Compound	Space group	Case	Functional	Remark	Electron effective mass [electron masses]
Cs2LiCrBr6	P-3m1	-	BLYP	doubtful	1.76
SrAg2SeTe	P3m1	-	MS0	-	0.13
CsKSSe	P3m1	-	r²SCAN	-	0.45
BaSrMgAs2	Cmc21	-	HISS+SOC	-	0.35
YWN3	C2/m	-	MS-PBEl	-	0.42
Zr2HfSiO8	I-4	-	r²SCAN	doubtful: two programs disagree under PBEsol	3.15
LiCrBr4	P2/m	2D slab, 2L	HISS	-	0.96
AgCdGaSe3	Cc	-	r²SCAN	-	0.08